Computed values

In5 cluster on Rh(111), unreacted with the surface by PBEsol (remark: the same calculation in r2SCAN+rVV10 missed its lab check) => energy of the heaped or upright form less the flat-lying form 1.09 eV